At the DFT (r2SCAN) level, AuAg2In (I4/mmm) shows a mean density of states in a window of roughly ±0.2 eV centred on EF of 0.292 states/eV per atom and a mean magnitude of the group velocity on the Fermi surface of 11.85 10⁵ m/s.
According to hybrid DFT (HSE06), Sc4Ir3 (R-3m) has a mean density of states in a window of roughly ±0.2 eV centred on EF of 0.537 states/eV per atom.
At the WC level, MgSc3Ag2 (P4/mmm) shows a mean density of states in a window of roughly ±0.2 eV centred on EF of 1.022 states/eV per atom.
At the DFT (PBEsol) level, BaLuTe2 (R-3m) shows a mean density of states in a window of roughly ±0.2 eV centred on EF of 0.429 states/eV per atom, a mean magnitude of the group velocity on the Fermi surface of 6.032 10⁵ m/s, an isotropic shear modulus μ (Hill approximation) of 26.29 GPa, a VRH Young's modulus of 66.97 GPa, a C11 of 80.55 GPa and a C12 of 23.38 GPa.
According to MS2, α-VIr (Cmmm) (+1.2% uniaxial strain along [010]) has a mean density of states in a window of roughly ±0.2 eV centred on EF of 0.535 states/eV per atom and a mean magnitude of the group velocity on the Fermi surface of 2.982 10⁵ m/s.
At the DFT (r2SCAN) level, La2PtS (R-3m) (in the La2PtSe lattice) shows a mean density of states in a window of roughly ±0.2 eV centred on EF of 0.671 states/eV per atom and a mean magnitude of the group velocity on the Fermi surface of 2.533 10⁵ m/s.
According to DFT (r2SCAN), TiNb4AlC2 (P-6m2) has a mean density of states in a window of roughly ±0.2 eV centred on EF of 0.745 states/eV per atom.
According to r2SCAN+SOC, Cu2HgGeTe2SSe (Cm) (uniaxially strained by +2.4% along [001]) has a mean density of states in a window of roughly ±0.2 eV centred on EF of 0.059 states/eV per atom, an E(ε) − E(0) of 3.017 meV atom⁻¹ and a uniaxial stress (tension positive) of 1.619 GPa.
According to r2SCAN+rVV10, VB3 (R-3m) (on the lattice of WB3) has a mean density of states in a window of roughly ±0.2 eV centred on EF of 0.436 states/eV per atom.
According to DFT (LDA), Lu2CS (P6_3/mmc) has a mean density of states in a window of roughly ±0.2 eV centred on EF of 0.088 states/eV per atom.
At the vdW-DF-cx level, antiperovskite Co3InN shows a mean density of states in a window of roughly ±0.2 eV centred on EF of 0.722 states/eV per atom, a spin polarisation near the Fermi level of -33.23 % and a maximum atom-resolved spin moment of 0.824 μ_B.
At the HSEsol+SOC level, NbRu3 (P6_3/mmc) shows a mean density of states in a window of roughly ±0.2 eV centred on EF of 0.842 states/eV per atom.
According to hybrid DFT (HSE06), Ni3Cu (P4/mmm) has a mean density of states in a window of roughly ±0.2 eV centred on EF of 0.432 states/eV per atom, a spin polarisation near the Fermi level of -47.71 % and a maximum atom-resolved spin moment of 0.998 μ_B.
According to AM05, Nb5In (P4/mmm) ((001) plane strained biaxially by +3.6%, remaining dimensions unchanged) has a mean density of states in a window of roughly ±0.2 eV centred on EF of 0.807 states/eV per atom, an E(ε) − E(0) of 50.34 meV atom⁻¹ and a mean biaxial stress (tension positive) of 11.85 GPa.
At the DFT (PBEsol) level, Mg3Nb2 (R-3m) shows a mean density of states in a window of roughly ±0.2 eV centred on EF of 0.776 states/eV per atom.
At the DFT (PBEsol) level, Ni2AuGa (Fm-3m) shows a mean density of states in a window of roughly ±0.2 eV centred on EF of 0.579 states/eV per atom and a mean magnitude of the group velocity on the Fermi surface of 5.415 10⁵ m/s.
At the hybrid DFT (HSE06) level, Ta2NbAsP2 (Amm2) shows a mean density of states in a window of roughly ±0.2 eV centred on EF of 0.132 states/eV per atom.
According to WC, TiNbPt6 (P4/mmm) has a mean density of states in a window of roughly ±0.2 eV centred on EF of 1.105 states/eV per atom.
At the r2SCAN+rVV10 level, Sc2HfN2 (Immm) shows a mean density of states in a window of roughly ±0.2 eV centred on EF of 0.480 states/eV per atom.
According to DFT (r2SCAN), MgLaAg2Hg2 (P-3m1) has a mean density of states in a window of roughly ±0.2 eV centred on EF of 0.618 states/eV per atom.
According to DFT (LDA), ZrNbCr4 (F-43m) has a mean density of states in a window of roughly ±0.2 eV centred on EF of 0.675 states/eV per atom.
According to PBEsol+SOC, CdAgBi (P6_3mc) (in the SrAgBi lattice) has a mean density of states in a window of roughly ±0.2 eV centred on EF of 0.283 states/eV per atom.
At the rVV10 level, TiZrSnC (P63mc) shows a mean density of states in a window of roughly ±0.2 eV centred on EF of 0.468 states/eV per atom.
At the hybrid DFT (HSE06) level, Ca3Mg (P-6m2) shows a mean density of states in a window of roughly ±0.2 eV centred on EF of 0.963 states/eV per atom.
At the MS2 level, YZnCuSi2 (I-4m2) shows a mean density of states in a window of roughly ±0.2 eV centred on EF of 0.284 states/eV per atom.
At the DFT (LDA) level, AlSc2In (P4/mmm) shows a mean density of states in a window of roughly ±0.2 eV centred on EF of 0.932 states/eV per atom and a mean magnitude of the group velocity on the Fermi surface of 2.876 10⁵ m/s.
According to HSEsol, Nb5Ag (Cmmm) has a mean density of states in a window of roughly ±0.2 eV centred on EF of 0.742 states/eV per atom.
According to DFT (PBEsol), MoN (P63/mmc) (+1% uniaxial strain along [0001]) has a mean density of states in a window of roughly ±0.2 eV centred on EF of 0.377 states/eV per atom, an E(ε) − E(0) of 2.093 meV atom⁻¹ and a uniaxial stress (tension positive) of 6.886 GPa.
According to BEEF-vdW, A15 Mo3Ir (at a pressure of 7.5 GPa) has a mean density of states in a window of roughly ±0.2 eV centred on EF of 1.149 states/eV per atom.
At the DFT (r2SCAN) level, CuAl2-type In2Cu (+1.5% shear, axes [001] and [100]) shows a mean density of states in a window of roughly ±0.2 eV centred on EF of 0.366 states/eV per atom, an E(ε) − E(0) of 0.150 meV atom⁻¹ and a shear stress component of 0.233 GPa.
According to DFT (PBEsol), ScPtC2 (P4/nmm) has a mean density of states in a window of roughly ±0.2 eV centred on EF of 0.285 states/eV per atom.
At the TM level, Ta2WMo (F-43m) shows a mean density of states in a window of roughly ±0.2 eV centred on EF of 0.727 states/eV per atom and a mean magnitude of the group velocity on the Fermi surface of 6.540 10⁵ m/s.